DFT results

r²SCAN+rVV10 predicts that free-standing pristine monolayer h-BN, at 4% biaxial tension has a highest occupied level relative to vacuum of -6.19 eV and a lowest unoccupied eigenvalue aligned to the vacuum level of -1.14 eV. HSE06+rVV10 on r²SCAN+rVV10 geometries gives a single Li atom on freestanding monolayer h-BN with a single B vacancy whose 3 rim atoms are exchanged for O (where it lands, in a periodic sheet of 71 atoms) an energy of the highest occupied state referenced to the atom-side vacuum level of -2.42 eV and a bottom empty electronic level, measured from the vacuum level on the side where the atom sits of -1.81 eV. r²SCAN+rVV10 predicts that single Li atom on freestanding monolayer 1H-MoTe2 with a V_Mo defect (where it lands, in a periodic sheet of 62 atoms) has an energy of the highest occupied state referenced to the atom-side vacuum level of -4.52 eV and a bottom empty electronic level, measured from the vacuum level on the side where the atom sits of -3.98 eV. HSE06+rVV10 on r²SCAN+rVV10 geometries gives free-standing monolayer 1H-MoSe2 with O in place of one Se of the upper face (in a periodic sheet of 81 atoms) a highest filled level relative to the vacuum (upper face) of -5.86 eV and a lowest empty level relative to the vacuum (upper face) of -3.95 eV. r²SCAN+rVV10 gives one Ti atom on free-standing monolayer 1H-MoS2 with two S vacancies, one in each face and as close as they can be, at 6% biaxial tension (where it lands, in a periodic sheet of 79 atoms) an energy of the highest occupied state referenced to the atom-side vacuum level of -5.58 eV and a bottom empty electronic level, measured from the vacuum level on the side where the atom sits of -5.06 eV. HSE06+rVV10 on r²SCAN+rVV10 geometries predicts that single Pd atom on free-standing monolayer 1H-MoSe2 with one Se of the top layer substituted by O (where it lands from above, in a periodic sheet of 81 atoms) has an energy of the highest occupied state referenced to the atom-side vacuum level of -5.65 eV and a bottom empty electronic level, measured from the vacuum level on the side where the atom sits of -3.84 eV. HSE06+rVV10 on r²SCAN+rVV10 geometries predicts that single Li atom on freestanding 1T-HfS2 monolayer with two S vacancies at nearest sites on opposite faces (where it lands, in a periodic sheet of 46 atoms) has an energy of the highest occupied state referenced to the atom-side vacuum level of -4.62 eV and a bottom empty electronic level, measured from the vacuum level on the side where the atom sits of -4.34 eV. HSE06+rVV10 on r²SCAN+rVV10 geometries gives one Pd atom on free-standing monolayer 1T-PtSe2 with one Se vacancy in the upper face (where it lands from above, in a periodic sheet of 47 atoms) an energy of the highest occupied state referenced to the atom-side vacuum level of -6.09 eV and a bottom empty electronic level, measured from the vacuum level on the side where the atom sits of -4.11 eV. HSE06+rVV10 on r²SCAN+rVV10 geometries predicts that individual Sc atom on a substrate-free, vacancy-free h-BN single layer (where it lands, in a periodic sheet of 72 atoms) has an energy of the highest occupied state referenced to the atom-side vacuum level of -3.42 eV and a bottom empty electronic level, measured from the vacuum level on the side where the atom sits of -1.80 eV. r²SCAN+rVV10 predicts that one Sr atom on free-standing monolayer h-BN with a single B vacancy whose 3 rim atoms are replaced by O (where it lands, in a periodic sheet of 71 atoms) has an energy of the highest occupied state referenced to the atom-side vacuum level of -2.98 eV and a bottom empty electronic level, measured from the vacuum level on the side where the atom sits of -1.76 eV. r²SCAN+rVV10 gives one nickel atom on an unsupported hexagonal BN monolayer with a 21.8° tilt boundary of five- and seven-membered rings, with N-N bonds (where it lands from above, in a periodic sheet of 96 atoms) (remark: the cell has a second, opposite boundary) an energy of the highest occupied state referenced to the atom-side vacuum level of -4.96 eV and a bottom empty electronic level, measured from the vacuum level on the side where the atom sits of -2.98 eV. HSE06+rVV10 on r²SCAN+rVV10 geometries predicts that one Ti atom on free-standing single-layer h-BN with a one-ring hole of six atoms, mono-H-terminated at its 6 rim atoms (where it lands, in a periodic sheet of 72 atoms) has an energy of the highest occupied state referenced to the atom-side vacuum level of -3.59 eV and a bottom empty electronic level, measured from the vacuum level on the side where the atom sits of -2.00 eV. HSE06+rVV10 on r²SCAN+rVV10 geometries predicts that one Ni atom on free-standing monolayer 1H-MoTe2 with O in place of one Te of the upper face (where it lands from above, in a periodic sheet of 63 atoms) has an energy of the highest occupied state referenced to the atom-side vacuum level of -5.31 eV and a bottom empty electronic level, measured from the vacuum level on the side where the atom sits of -3.93 eV. r²SCAN+rVV10 gives Al single atom on suspended monolayer h-BN with a single V_B defect (where it lands, in a periodic sheet of 71 atoms) an energy of the highest occupied state referenced to the atom-side vacuum level of -5.85 eV and a bottom empty electronic level, measured from the vacuum level on the side where the atom sits of -1.34 eV. HSE06+rVV10 on r²SCAN+rVV10 geometries gives one tin atom on an unsupported InSe monolayer with one selenium vacancy on the upper side (where it lands from above, in a periodic sheet of 63 atoms) an energy of the highest occupied state referenced to the atom-side vacuum level of -5.92 eV and a bottom empty electronic level, measured from the vacuum level on the side where the atom sits of -4.81 eV. HSE06+rVV10 on r²SCAN+rVV10 geometries gives one Ni atom on free-standing monolayer 1H-WS2 with one S vacancy in the upper face (where it lands from above, in a periodic sheet of 80 atoms) an energy of the highest occupied state referenced to the atom-side vacuum level of -6.03 eV and a bottom empty electronic level, measured from the vacuum level on the side where the atom sits of -4.10 eV.